crystal & symmetry & theory & remark & alloy formation enthalpy from the R-3m parent compounds Ca4Ag3Bi and Ca4Au3Bi [meV per atom] \\
\hline
Ag2AuBiCa4 & R-3m, rhombohedral & r2SCAN+D3(BJ) & doubtful: it includes the strain energy of another functional's geometry & -3.129 \\